Relaxed structures from a DFT study of these cases:
- a Ge dangling bond (backed by two Ge and one O) with B in place of the Ge near the interface of HfO2 on Ge(001)
- a Ge dangling bond (backed by two Ge and one O) near the interface of HfO2 on Ge(001)

They can include metastable forms and reference structures, such as a clean host or a free molecule. Learned potentials proposed many of the starting structures, and made any amorphous part.

A periodic cell (BGe87H3Hf37O86, charge -2, net moment 2 μB), relaxed in r2SCAN:
214
Lattice="11.3521 0 0 0 11.3521 0 -0.0988 -0.4446 27.7928" pbc="T T T"
Ge 0.393 2.44 0.5
Ge 8.542 0.303 0.571
Ge 8.196 5.6 0.574
Ge 5.845 7.994 0.551
Ge 2.574 11.297 0.641
Ge 5.094 3.23 0.714
Ge 3.292 5.016 0.681
B 11.346 8.328 0.912
Ge 9.968 7.094 1.669
Ge 7.096 9.886 1.681
Ge 1.144 9.68 1.839
Ge 4.148 1.323 1.95
Ge 10.039 1.437 2.049
Ge 1.464 4.09 1.981
Ge 4.184 6.909 1.978
Ge 6.955 4.122 2.055
Ge 11.244 5.562 3.191
Ge 8.499 8.438 3.182
Ge 5.645 11.204 3.219
Ge 2.749 8.44 3.262
Ge 8.508 2.782 3.396
Ge 11.337 11.215 3.395
Ge 2.778 2.666 3.468
Ge 5.641 5.61 3.473
Ge 1.356 6.952 4.644
Ge 7.069 1.26 4.687
Ge 4.227 9.82 4.707
Ge 9.861 9.806 4.727
Ge 4.216 4.13 4.807
Ge 9.922 4.214 4.788
Ge 7.101 7.082 4.753
Ge 1.37 1.272 4.861
Ge 5.678 2.698 6.141
Ge 2.769 5.576 6.13
Ge 11.316 8.374 6.099
Ge 8.468 11.233 6.144
Ge 11.309 2.747 6.211
Ge 8.498 5.644 6.18
Ge 5.651 8.446 6.173
Ge 2.849 11.222 6.199
Ge 7.078 4.159 7.545
Ge 4.199 6.991 7.54
Ge 1.384 9.78 7.544
Ge 4.277 1.311 7.604
Ge 9.878 1.303 7.58
Ge 1.4 4.182 7.603
Ge 9.933 7.021 7.616
Ge 7.085 9.844 7.602
Ge 5.627 5.569 8.946
Ge -0.031 -0.14 8.952
Ge 5.696 -0.098 9.029
Ge 2.85 2.76 8.991
Ge 8.502 2.772 8.986
Ge -0.01 5.592 9.03
Ge 2.783 8.375 8.981
Ge 8.536 8.466 9.03
Ge 1.394 1.3 10.317
Ge 7.072 6.996 10.326
Ge 4.228 9.793 10.348
Ge 7.126 1.351 10.427
Ge 9.952 4.147 10.431
Ge 4.241 4.193 10.449
Ge 1.372 7.021 10.484
Ge 9.968 9.863 10.507
Ge 2.803 -0.12 11.7
Ge 5.639 8.37 11.748
Ge 0.035 2.667 11.81
Ge 5.686 2.746 11.824
Ge 8.52 5.646 11.753
Ge 8.611 0.024 11.894
Ge 2.751 5.563 11.88
Ge 0.02 8.456 11.993
Ge 4.148 1.319 13.104
Ge 7.063 9.912 13.054
Ge 7.262 4.086 13.157
Ge 4.206 6.975 13.234
Ge 1.333 4.123 13.291
Ge 9.903 6.983 13.344
Ge 1.505 9.955 13.346
Ge 10.077 1.349 13.457
Ge 5.888 5.645 14.337
Ge 5.536 -0.15 14.412
Ge 10.826 5.078 14.53
Ge 8.204 8.363 14.517
Ge 2.697 2.559 14.617
Ge 9.114 3.296 14.605
Ge 3.222 8.757 14.604
O 6.793 7.212 14.727
Ge 0.373 0.148 14.954
O 4.454 9.998 15.241
H 6.317 0.584 15.515
O 1.605 1.394 15.586
O 3.904 3.074 15.727
H 11.275 5.318 15.959
O 5.883 5.252 16.069
O 3.093 5.61 16.182
O 2.688 8.418 16.212
O 8.039 8.81 16.231
O 8.712 3.042 16.307
O 11.039 10.763 16.378
O 8.523 5.939 16.708
Hf 6.686 7.133 16.89
O 0.188 7.769 16.909
Hf 4.14 4.36 17.338
O 5.006 7.979 17.304
O 4.365 0.671 17.426
Hf 1.989 6.781 17.357
O 2.232 10.609 17.408
O 8.25 0.529 17.545
O 5.891 3.023 17.46
Hf 7.592 4.203 17.547
Hf 4.19 9.788 17.517
O 6.198 10.35 17.768
Hf 2.457 1.192 17.886
O 2.359 3.233 17.857
O 0.376 5.58 17.942
Hf 0.522 9.547 17.904
Hf 6.288 1.119 18.006
Hf 9.966 6.78 18.122
Hf 8.254 9.886 18.119
O 6.029 5.59 18.414
O 9.966 8.826 18.41
O 0.469 1.247 18.641
O 7.72 7.744 18.561
Hf 9.733 1.551 18.675
O 3.01 5.569 18.735
O 2.032 8.237 18.814
O 10.482 3.511 18.943
O 8.006 2.7 19.027
O 8.521 5.251 19.045
Hf 1.029 4.082 19.143
O 9.752 -0.309 19.411
O 4.072 9.858 19.567
O 4.289 3.625 19.844
O 0.904 10.225 19.836
O 5.767 0.858 19.897
O 2.851 1.045 19.866
Hf 6.93 6.469 19.97
O 7.557 10.082 20.036
O 10.368 6.677 20.061
Hf 9.14 3.946 20.537
O 5.962 8.112 20.578
Hf 0.838 0.779 20.719
Hf 3.484 5.354 20.727
Hf 2.441 9.066 20.696
O 9.997 1.844 20.817
O 1.208 2.798 20.801
O 1.395 5.316 20.783
Hf 5.686 10.199 20.782
Hf 4.437 2.011 20.936
Hf 9.176 10.304 21.215
O 3.355 7.282 21.272
O 7.937 5.435 21.386
O 5.424 5.729 21.451
O 10.547 4.515 21.836
Hf 10.883 6.704 21.952
O 0.847 8.335 22.038
O 9.339 8.457 21.951
O 1.942 10.847 22.04
O 4.078 9.491 22.094
O 10.801 -0.196 22.197
O 8.108 3.072 22.172
O 5.357 0.288 22.326
O 8.185 0.189 22.422
Hf 5.085 7.68 22.407
O 3.202 1.732 22.515
O 5.371 3.118 22.491
Hf 1.075 3.964 22.514
O 3.109 4.348 22.459
O 6.676 9.252 22.73
Hf 6.745 4.529 22.762
Hf 9.531 1.814 22.906
O 0.215 2.162 23.305
Hf 3.558 -0.129 23.376
O 0.842 5.824 23.437
O 6.708 6.675 23.412
Hf 0.588 9.84 23.378
O 9.53 6.415 23.491
Hf 8.28 8.098 23.742
Hf 6.689 -0.197 23.934
Hf 3.87 3.164 23.976
O 2.352 9.828 24.346
O 4.562 7.484 24.354
O 10.309 9.02 24.364
O 9.431 3.296 24.512
O 1.864 3.679 24.568
O 8.878 0.89 24.731
O 7.264 4.497 24.749
O 4.929 10.409 24.693
O 6.363 1.68 24.754
O 4.788 4.74 24.803
O 0.165 -0.032 24.922
O 3.023 1.36 24.932
O 7.879 9.784 24.945
Hf 1.057 1.789 25.174
Hf 9.302 5.294 25.161
Hf 1.461 5.715 25.42
Hf 5.993 6.28 25.361
O 8.04 6.936 25.521
Hf 9.692 10.551 25.502
Hf 3.606 8.831 25.628
Hf 7.911 2.483 25.707
O 2.151 7.502 25.773
O 11.001 5.648 26.082
O 11.248 2.505 26.657
O 5.165 7.78 26.691
O 8.545 4.193 26.945
O 2.59 4.854 26.878
H 5.426 2.46 27.062
O 7.899 1.155 27.271
O 3.372 9.945 27.263
O 9.626 10.278 27.414
O 1.475 0.777 27.599
O 6.656 6.076 27.671

A periodic cell (BGe87H3Hf37O86), relaxed in HSE06:
214
Lattice="11.3521 0 0 0 11.3521 0 -0.0988 -0.4446 27.7928" pbc="T T T"
O 10.113 9.833 0.006
Ge 0.31 2.391 0.491
Ge 8.177 5.54 0.531
Ge 5.834 7.902 0.499
Ge 5.08 3.184 0.625
Ge 3.262 4.944 0.615
Ge 2.566 11.329 0.618
B 10.782 8.975 0.804
Ge 8.808 11.158 0.786
Ge 9.926 7.121 1.559
Ge 7.045 9.709 1.749
Ge 1.153 9.731 1.843
Ge 4.149 1.327 1.913
Ge 1.427 4.059 1.932
Ge 4.161 6.84 1.919
Ge 6.921 4.07 2.001
Ge 10.088 1.347 2.114
Ge 11.272 5.626 3.1
Ge 2.713 8.374 3.204
Ge 8.508 8.365 3.232
Ge 5.641 11.209 3.185
Ge 8.466 2.724 3.345
Ge 2.76 2.65 3.432
Ge 5.623 5.565 3.432
Ge 0.036 11.185 3.494
Ge 1.343 6.943 4.646
Ge 4.197 9.805 4.63
Ge 7.053 1.238 4.684
Ge 9.91 4.228 4.663
Ge 7.081 7.015 4.742
Ge 4.195 4.112 4.778
Ge 9.852 9.783 4.751
Ge 1.416 1.28 4.889
Ge 5.662 2.691 6.12
Ge 11.302 2.782 6.143
Ge 2.771 5.57 6.108
Ge 8.505 5.607 6.147
Ge 5.634 8.44 6.111
Ge 11.314 8.364 6.107
Ge 8.464 11.234 6.14
Ge 2.875 11.206 6.196
Ge 9.877 1.337 7.538
Ge 7.071 4.149 7.52
Ge 4.196 6.999 7.51
Ge 1.387 9.782 7.532
Ge 4.287 1.309 7.599
Ge 1.394 4.188 7.571
Ge 9.922 7.005 7.595
Ge 7.064 9.844 7.563
Ge -0.028 -0.109 8.912
Ge 5.63 5.584 8.913
Ge 5.708 -0.093 9.014
Ge 2.845 2.771 8.962
Ge 8.501 2.783 8.965
Ge 0 5.604 9.003
Ge 2.795 8.392 8.967
Ge 8.519 8.472 8.99
Ge 1.396 1.317 10.293
Ge 7.053 7.025 10.304
Ge 4.237 9.816 10.336
Ge 7.132 1.361 10.406
Ge 4.235 4.22 10.416
Ge 9.951 4.174 10.393
Ge 1.377 7.039 10.458
Ge 9.954 9.89 10.459
Ge 2.826 -0.08 11.679
Ge 8.532 5.693 11.703
Ge 0.027 2.697 11.762
Ge 5.687 2.773 11.781
Ge 5.632 8.396 11.752
Ge 8.609 0.044 11.879
Ge 2.759 5.597 11.868
Ge 0.026 8.497 11.946
Ge 4.164 1.37 13.096
Ge 7.271 4.13 13.081
Ge 7.055 9.941 13.056
Ge 1.327 4.14 13.243
Ge 4.192 7.02 13.256
Ge 9.909 7.028 13.299
Ge 1.53 9.976 13.296
Ge 10.088 1.386 13.41
Ge 5.916 5.688 14.288
Ge 5.512 -0.126 14.417
Ge 9.101 3.337 14.539
Ge 10.823 5.112 14.474
Ge 8.227 8.402 14.51
Ge 2.691 2.606 14.602
O 6.813 7.257 14.696
Ge 3.203 8.804 14.655
Ge 0.417 0.197 14.863
O 4.385 10.083 15.25
H 6.301 0.571 15.537
O 1.625 1.423 15.536
O 3.821 3.23 15.726
H 11.276 5.382 15.896
O 5.89 5.273 16.011
O 8.631 3.101 16.22
O 2.578 8.536 16.244
O 8.088 8.869 16.229
O 3.04 5.797 16.273
O 11.075 10.8 16.252
O 8.502 6.006 16.674
Hf 6.642 7.171 16.841
O -0.001 7.945 17.05
O 5.034 8.164 17.165
Hf 4.051 4.491 17.342
Hf 1.869 6.946 17.422
O 4.345 0.673 17.465
O 5.793 3.103 17.526
Hf 7.505 4.233 17.454
O 8.101 0.607 17.563
Hf 4.126 9.886 17.613
O 2.153 10.668 17.607
O 2.341 3.315 17.922
O 0.308 5.659 17.881
Hf 2.421 1.27 17.999
Hf 0.33 9.757 17.965
Hf 6.242 1.22 18.099
Hf 8.156 9.914 18.109
O 6.179 10.394 18.13
Hf 9.88 6.747 18.175
O 5.867 5.709 18.337
O 7.657 7.802 18.514
Hf 9.733 1.588 18.641
O 0.493 1.295 18.694
O 9.947 10.885 18.677
O 2.865 5.636 18.817
O 10.475 3.535 18.926
O 8.326 5.32 18.949
O 1.947 8.368 18.88
O 8.027 2.784 18.975
O 9.98 8.615 19.026
Hf 1.003 4.229 19.163
O 4.093 9.913 19.632
Hf 6.804 6.523 19.92
O 5.805 0.962 20.005
O 2.846 1.085 19.953
O 4.239 3.697 20.023
O 0.624 10.28 20.023
O 10.262 6.128 20.096
O 7.911 10.23 20.157
Hf 9.14 4.165 20.442
O 6.023 8.228 20.576
O 10.03 1.488 20.677
Hf 2.472 9.143 20.72
Hf 9.853 9.906 20.695
O 1.197 2.912 20.768
Hf 3.416 5.417 20.816
Hf 5.878 10.291 20.794
Hf 0.879 0.905 20.891
O 1.317 5.402 20.897
Hf 4.444 2.058 21.067
O 7.876 5.547 21.311
O 3.356 7.382 21.278
O 5.378 5.807 21.438
O 10.489 4.375 21.942
Hf 10.899 6.611 21.945
O 9.423 8.329 21.859
O 8.109 3.143 21.995
O 0.797 8.296 21.959
O 4.155 9.586 22.071
O 1.929 10.836 22.079
O 10.727 10.953 22.248
O 5.337 0.361 22.402
Hf 5.103 7.783 22.407
Hf 0.997 3.936 22.543
O 8.052 0.367 22.611
O 3.134 1.777 22.555
O 3.03 4.452 22.582
Hf 9.423 1.705 22.724
O 5.321 3.154 22.685
Hf 6.771 4.552 22.699
O 6.691 9.302 22.765
O 0.286 1.93 23.075
Hf 3.556 -0.134 23.399
O 9.505 6.391 23.449
O 6.701 6.76 23.355
Hf 0.59 9.727 23.389
O 0.763 5.821 23.486
Hf 8.333 8.145 23.665
Hf 6.704 -0.208 23.984
Hf 3.722 3.264 24.053
O 2.438 9.651 24.216
O 4.527 7.471 24.327
O 10.333 8.914 24.396
O 9.471 3.318 24.451
O 1.636 3.625 24.595
O 7.25 4.665 24.625
O 9.645 0.858 24.7
O 4.884 10.461 24.761
O 2.853 1.358 24.931
O 8.037 9.854 24.921
Hf 0.871 1.656 25.047
O 4.694 4.731 24.984
O 0.4 -0.343 25.098
O 7.023 1.464 25.14
Hf 9.217 5.337 25.106
Hf 5.988 6.284 25.28
Hf 1.345 5.72 25.456
O 8.04 7.011 25.481
Hf 3.578 8.79 25.628
Hf 9.837 10.439 25.62
Hf 8.653 2.211 25.888
O 2.111 7.471 25.869
O 10.892 5.697 26.133
O 10.945 2.266 26.65
O 5.192 7.787 26.666
O 8.574 4.082 26.949
O 2.433 4.766 26.876
H 5.456 2.333 27.015
O 8.76 0.269 27.067
O 3.3 9.934 27.249
O 1.42 0.787 27.631
O 6.673 6.028 27.622

A periodic cell (BGe87H3Hf37O86, charge -1, net moment 1 μB), relaxed in HSE06:
214
Lattice="11.3521 0 0 0 11.3521 0 -0.0988 -0.4446 27.7928" pbc="T T T"
Ge 0.392 2.414 0.512
Ge 5.846 7.997 0.546
Ge 8.603 0.214 0.584
Ge 8.183 5.584 0.58
Ge 5.081 3.229 0.702
Ge 3.281 5.017 0.66
Ge 2.603 11.289 0.657
B 11.305 8.377 1.013
Ge 9.914 7.069 1.737
Ge 7.09 9.874 1.692
Ge 1.185 9.723 1.922
Ge 4.156 1.331 1.957
Ge 1.466 4.077 1.97
Ge 4.193 6.897 1.968
Ge 10.047 1.415 2.058
Ge 6.942 4.109 2.055
Ge 11.292 5.569 3.211
Ge 8.474 8.458 3.226
Ge 5.654 11.215 3.217
Ge 2.756 8.388 3.293
Ge 8.501 2.766 3.38
Ge 11.327 11.227 3.45
Ge 2.782 2.671 3.469
Ge 5.633 5.598 3.473
Ge 7.07 1.26 4.696
Ge 1.36 6.946 4.694
Ge 4.22 9.837 4.69
Ge 4.217 4.125 4.815
Ge 9.901 4.222 4.758
Ge 7.085 7.071 4.755
Ge 9.858 9.803 4.76
Ge 1.384 1.286 4.873
Ge 5.68 2.696 6.146
Ge 11.313 8.374 6.124
Ge 11.305 2.768 6.192
Ge 2.779 5.563 6.151
Ge 8.497 5.648 6.178
Ge 5.636 8.45 6.159
Ge 2.85 11.226 6.206
Ge 8.463 11.24 6.158
Ge 7.078 4.16 7.544
Ge 4.201 6.995 7.542
Ge 1.386 9.786 7.549
Ge 4.281 1.313 7.609
Ge 9.874 1.323 7.572
Ge 1.394 4.18 7.608
Ge 9.927 7.018 7.624
Ge 7.071 9.849 7.597
Ge 11.319 -0.125 8.94
Ge 5.63 5.573 8.942
Ge 5.695 -0.096 9.033
Ge 2.845 2.758 8.989
Ge 8.501 2.78 8.988
Ge -0.012 5.593 9.033
Ge 2.784 8.379 8.982
Ge 8.523 8.47 9.021
Ge 1.39 1.302 10.313
Ge 7.069 7.001 10.322
Ge 4.23 9.793 10.346
Ge 7.127 1.353 10.423
Ge 4.236 4.198 10.438
Ge 9.949 4.152 10.432
Ge 1.371 7.024 10.481
Ge 9.96 9.873 10.489
Ge 2.801 -0.121 11.686
Ge 8.521 5.66 11.744
Ge 5.637 8.37 11.747
Ge 0.031 2.672 11.803
Ge 5.681 2.749 11.807
Ge 8.611 0.029 11.89
Ge 2.751 5.568 11.877
Ge 0.015 8.465 11.979
Ge 7.06 9.913 13.045
Ge 4.144 1.323 13.084
Ge 7.252 4.098 13.128
Ge 4.205 6.98 13.235
Ge 1.329 4.126 13.28
Ge 9.898 6.997 13.335
Ge 1.504 9.956 13.327
Ge 10.077 1.355 13.447
Ge 5.893 5.656 14.332
Ge 5.523 -0.151 14.395
Ge 10.814 5.08 14.511
Ge 8.199 8.37 14.516
Ge 2.689 2.556 14.596
Ge 9.093 3.304 14.574
Ge 3.212 8.758 14.603
O 6.806 7.209 14.717
Ge 0.382 0.15 14.93
O 4.438 10.004 15.216
H 6.309 0.58 15.492
O 1.604 1.393 15.546
O 3.896 3.079 15.691
H 11.261 5.316 15.941
O 5.882 5.261 16.055
O 3.082 5.605 16.154
O 2.675 8.413 16.202
O 8.036 8.816 16.221
O 8.658 3.064 16.256
O 11.071 10.746 16.342
O 8.525 5.951 16.713
Hf 6.698 7.139 16.886
O 0.197 7.744 16.901
Hf 4.132 4.355 17.297
Hf 1.991 6.764 17.348
O 5.023 8.005 17.269
O 4.373 0.681 17.43
O 2.25 10.61 17.394
O 5.886 3.035 17.457
Hf 7.588 4.214 17.544
Hf 4.209 9.804 17.505
O 8.26 0.532 17.565
O 2.369 3.22 17.842
O 6.207 10.372 17.774
Hf 2.463 1.184 17.896
O 0.378 5.564 17.942
Hf 0.544 9.53 17.874
Hf 6.295 1.135 18.018
Hf 9.977 6.786 18.115
Hf 8.256 9.887 18.131
O 6.051 5.61 18.401
O 9.976 8.842 18.354
O 0.467 1.256 18.639
O 7.723 7.76 18.563
Hf 9.729 1.542 18.705
O 3.039 5.562 18.707
O 2.028 8.223 18.803
O 10.463 3.501 18.939
O 7.994 2.705 19.014
O 8.526 5.259 19.048
Hf 1.018 4.049 19.125
O 9.752 11.033 19.441
O 4.073 9.846 19.553
O 0.925 10.226 19.808
O 5.761 0.858 19.904
O 2.85 1.043 19.87
O 4.289 3.617 19.868
Hf 6.937 6.476 19.968
O 10.373 6.727 20.054
O 7.555 10.092 20.052
Hf 9.122 3.944 20.533
O 5.972 8.117 20.598
Hf 0.845 0.761 20.71
O 1.411 5.279 20.744
Hf 3.485 5.35 20.703
Hf 2.438 9.055 20.677
O 9.964 1.848 20.821
O 1.179 2.782 20.798
Hf 5.672 10.198 20.771
Hf 4.438 2.009 20.95
Hf 9.161 10.319 21.241
O 3.353 7.276 21.269
O 7.924 5.431 21.384
O 5.422 5.731 21.448
O 10.537 4.55 21.807
Hf 10.848 6.735 21.949
O 0.84 8.341 22.027
O 9.336 8.472 21.973
O 1.942 10.837 22.035
O 4.082 9.49 22.08
O 10.807 -0.194 22.191
O 8.102 3.085 22.18
O 5.35 0.28 22.332
O 3.088 4.358 22.45
Hf 5.076 7.672 22.402
O 8.191 0.2 22.471
O 3.195 1.728 22.515
O 5.36 3.114 22.519
Hf 1.053 3.985 22.483
Hf 6.738 4.53 22.771
O 6.682 9.246 22.761
Hf 9.524 1.825 22.908
O 0.203 2.174 23.293
Hf 3.548 -0.132 23.368
O 0.817 5.841 23.42
O 6.697 6.675 23.416
Hf 0.59 9.84 23.369
O 9.509 6.434 23.5
Hf 8.273 8.113 23.762
Hf 6.669 -0.227 23.94
Hf 3.829 3.193 23.958
O 2.36 9.812 24.33
O 4.56 7.489 24.36
O 10.312 9.035 24.372
O 9.437 3.33 24.509
O 1.831 3.702 24.555
O 4.907 10.417 24.703
O 9.037 0.918 24.768
O 6.481 1.631 24.794
O 7.266 4.514 24.761
O 4.781 4.738 24.8
O 0.211 -0.059 24.939
O 2.996 1.384 24.922
O 7.908 9.82 24.966
Hf 1.033 1.8 25.141
Hf 9.282 5.311 25.158
Hf 5.986 6.275 25.349
Hf 1.434 5.729 25.401
O 8.021 6.954 25.53
Hf 9.732 10.542 25.539
Hf 3.597 8.823 25.624
Hf 8.001 2.443 25.735
O 2.138 7.506 25.775
O 10.984 5.668 26.082
O 11.247 2.457 26.675
O 5.163 7.77 26.698
O 2.558 4.877 26.878
O 8.559 4.189 26.967
H 5.423 2.428 27.062
O 8.005 1.055 27.263
O 3.368 9.916 27.286
O 9.679 10.142 27.462
O 1.469 0.742 27.669
O 6.674 6.09 27.703

A periodic cell (BGe87H3Hf37O86, charge -2, net moment 2 μB), relaxed in HSE06:
214
Lattice="11.3521 0 0 0 11.3521 0 -0.0988 -0.4446 27.7928" pbc="T T T"
Ge 0.399 2.425 0.515
Ge 8.544 0.301 0.582
Ge 8.192 5.609 0.59
Ge 5.843 7.999 0.558
Ge 5.079 3.236 0.727
Ge 3.28 5.027 0.681
Ge 2.574 11.282 0.659
B 11.342 8.322 0.951
Ge 9.962 7.088 1.69
Ge 7.096 9.888 1.692
Ge 1.149 9.673 1.861
Ge 4.144 1.319 1.959
Ge 1.46 4.088 1.985
Ge 4.185 6.909 1.987
Ge 10.041 1.431 2.062
Ge 6.952 4.122 2.061
Ge 11.241 5.555 3.199
Ge 8.494 8.438 3.192
Ge 5.646 11.206 3.226
Ge 2.752 8.435 3.276
Ge 8.507 2.781 3.399
Ge -0.01 11.213 3.408
Ge 2.777 2.668 3.471
Ge 5.639 5.608 3.48
Ge 1.354 6.946 4.647
Ge 7.07 1.26 4.69
Ge 4.231 9.819 4.713
Ge 9.861 9.803 4.732
Ge 4.215 4.128 4.811
Ge 9.92 4.209 4.795
Ge 7.099 7.082 4.758
Ge 1.372 1.274 4.868
Ge 5.679 2.696 6.143
Ge 2.767 5.573 6.13
Ge 11.316 8.37 6.1
Ge 8.469 11.232 6.144
Ge 11.308 2.745 6.215
Ge 8.498 5.644 6.184
Ge 5.651 8.446 6.178
Ge 2.852 11.223 6.203
Ge 7.078 4.157 7.544
Ge 4.197 6.989 7.537
Ge 1.384 9.778 7.541
Ge 4.279 1.312 7.606
Ge 9.876 1.302 7.58
Ge 1.4 4.181 7.603
Ge 9.934 7.021 7.618
Ge 7.087 9.845 7.601
Ge -0.032 -0.141 8.947
Ge 5.626 5.568 8.941
Ge 5.7 -0.098 9.028
Ge 2.849 2.76 8.988
Ge 8.503 2.772 8.986
Ge -0.008 5.592 9.029
Ge 2.783 8.374 8.978
Ge 8.536 8.468 9.027
Ge 1.392 1.299 10.309
Ge 7.071 6.997 10.318
Ge 4.232 9.789 10.34
Ge 7.129 1.349 10.424
Ge 9.952 4.148 10.427
Ge 4.239 4.194 10.443
Ge 1.373 7.02 10.481
Ge 9.967 9.863 10.503
Ge 2.805 -0.123 11.683
Ge 8.522 5.654 11.742
Ge 5.639 8.367 11.744
Ge 0.033 2.667 11.801
Ge 5.684 2.745 11.812
Ge 8.614 0.024 11.892
Ge 2.753 5.565 11.879
Ge 0.021 8.457 11.986
Ge 7.062 9.909 13.048
Ge 4.147 1.317 13.087
Ge 7.255 4.094 13.133
Ge 4.208 6.979 13.234
Ge 1.331 4.121 13.28
Ge 9.901 6.99 13.335
Ge 1.511 9.953 13.328
Ge 10.077 1.351 13.448
Ge 5.895 5.653 14.334
Ge 5.526 -0.157 14.399
Ge 10.816 5.073 14.512
Ge 8.203 8.365 14.517
Ge 2.691 2.551 14.598
Ge 9.096 3.299 14.579
Ge 3.216 8.754 14.607
O 6.81 7.204 14.724
Ge 0.384 0.145 14.928
O 4.441 9.998 15.225
H 6.311 0.578 15.496
O 1.605 1.388 15.552
O 3.893 3.067 15.705
H 11.262 5.308 15.944
O 5.883 5.259 16.06
O 3.084 5.595 16.158
O 2.677 8.406 16.207
O 8.041 8.811 16.225
O 8.663 3.061 16.265
O 11.078 10.733 16.34
O 8.529 5.945 16.722
Hf 6.703 7.134 16.889
O 0.199 7.733 16.905
Hf 4.136 4.348 17.305
O 5.028 8 17.276
O 4.374 0.678 17.435
Hf 1.995 6.755 17.351
O 2.254 10.606 17.395
O 5.891 3.03 17.457
Hf 4.213 9.799 17.511
O 8.266 0.529 17.572
Hf 7.593 4.21 17.551
O 2.366 3.22 17.848
O 6.213 10.369 17.767
Hf 2.463 1.182 17.888
Hf 0.552 9.521 17.87
Hf 6.298 1.13 18.019
O 0.382 5.557 17.953
Hf 9.982 6.781 18.126
Hf 8.261 9.882 18.131
O 6.056 5.604 18.405
O 9.982 8.839 18.357
O 0.465 1.26 18.638
O 7.729 7.755 18.568
Hf 9.726 1.542 18.718
O 3.051 5.566 18.708
O 2.035 8.218 18.803
O 10.458 3.499 18.947
O 7.991 2.703 19.021
Hf 1.013 4.036 19.134
O 8.53 5.256 19.058
O 9.761 11.033 19.451
O 4.081 9.844 19.558
O 0.93 10.221 19.802
O 5.764 0.854 19.903
O 2.847 1.041 19.863
O 4.288 3.613 19.853
Hf 6.939 6.474 19.973
O 7.559 10.092 20.048
O 10.38 6.724 20.062
Hf 9.12 3.942 20.548
O 5.972 8.112 20.596
Hf 0.845 0.75 20.708
O 1.416 5.269 20.744
Hf 3.488 5.346 20.704
Hf 2.443 9.052 20.68
O 9.953 1.853 20.833
O 1.174 2.77 20.807
Hf 5.681 10.194 20.785
Hf 4.436 2.006 20.942
Hf 9.16 10.318 21.247
O 3.352 7.272 21.273
O 7.919 5.428 21.392
O 5.421 5.731 21.449
O 10.542 4.548 21.811
Hf 10.856 6.728 21.961
O 0.844 8.34 22.028
O 9.334 8.467 21.966
O 1.946 10.835 22.03
O 4.08 9.487 22.083
O 10.811 -0.197 22.188
O 8.101 3.091 22.198
O 5.352 0.281 22.33
O 3.096 4.34 22.44
Hf 5.076 7.673 22.406
O 8.192 0.205 22.467
O 3.199 1.724 22.511
O 5.365 3.111 22.494
Hf 1.062 3.977 22.494
O 6.68 9.259 22.74
Hf 6.725 4.536 22.781
Hf 9.519 1.835 22.932
O 0.194 2.189 23.317
Hf 3.552 -0.132 23.373
O 0.83 5.832 23.42
O 6.701 6.68 23.413
Hf 0.593 9.839 23.373
O 9.515 6.428 23.504
Hf 8.273 8.107 23.754
Hf 6.675 -0.205 23.944
Hf 3.849 3.178 23.956
O 2.357 9.825 24.338
O 4.573 7.5 24.361
O 10.316 9.03 24.359
O 9.421 3.319 24.527
O 1.856 3.694 24.557
O 4.801 4.75 24.747
O 4.915 10.416 24.698
O 8.942 0.916 24.776
O 6.41 1.663 24.774
O 7.262 4.515 24.768
O 0.187 -0.034 24.915
O 3.011 1.376 24.919
O 7.895 9.806 24.946
Hf 1.048 1.801 25.164
Hf 9.287 5.306 25.173
Hf 1.454 5.722 25.413
Hf 5.991 6.286 25.362
O 8.021 6.955 25.523
Hf 9.712 10.556 25.507
Hf 3.601 8.831 25.634
Hf 7.931 2.48 25.738
O 2.147 7.506 25.751
O 10.997 5.654 26.072
O -0.089 2.484 26.674
O 5.154 7.774 26.704
O 2.595 4.88 26.876
O 8.546 4.21 26.961
H 5.406 2.46 27.074
O 7.894 1.162 27.304
O 3.359 9.937 27.271
O 9.615 10.284 27.416
O 1.47 0.757 27.643
O 6.666 6.095 27.691
